Pm-3m ErMg(100) on P63mc InN(11-20); r²SCAN+rVV10 with HSE06 band edges (remark: this method failed a lab check: a barrier's change between two metals on one substrate; 4f levels left out); electron barrier: -0.78 eV; hole barrier: 1.46 eV
Pm-3n Nb3Pt(110) on I-42d CuAlS2(110); r²SCAN+rVV10 with HSE06 band edges (remark: this method failed a lab check: a barrier's change between two metals on one substrate); electron barrier: 1.56 eV; hole barrier: 1.57 eV
LaOCl(001) (matlockite type) covered by Cu(111); r²SCAN+rVV10 with HSE06 band edges; electron barrier: 1.78 eV
ScSi(001) (Cmcm)/SiO2(10-10) (P3221) contact; r²SCAN+rVV10 with HSE06 band edges (remark: this method failed a lab check: a barrier's change between two metals on one substrate); electron barrier: 2.84 eV; hole barrier: 5.03 eV
Fm-3m CoSi2(111) on I-42d CuGaSe2(101); r²SCAN+rVV10 with HSE06 band edges (remark: this method failed a lab check: a barrier's change between two metals on one substrate); electron barrier: 0.54 eV; hole barrier: 0.82 eV
Fd-3m YRh2(111) on P-6m2 InSe(0001); r²SCAN+rVV10 with HSE06 band edges (remark: this method failed a lab check: a barrier's change between two metals on one substrate); electron barrier: 0.55 eV; hole barrier: 0.55 eV
ZnTe(001) with a PdTe2 overlayer; r²SCAN with HSE06 band edges (remark: this method failed its lab check); electron barrier: 1.75 eV; hole barrier: 0.21 eV
a-Si0.6Mg0.4O1.16N0.29/MoS2 monolayer insulator-semiconductor interface; r²SCAN with hybrid band edges (remark: a learned potential made the glass; this method failed its lab check); electron barrier: 2.401 eV; hole barrier: 1.954 eV